Task: estimate the DFT (PBEsol) result for Hf2TiVO8 (space group Imm2) (remark: doubtful: the cell and its end members may not have kept one structure).
Answer: HfVO4–HfTiO4 mixing energy (I41md endmembers as reference) 14.67 meV per atom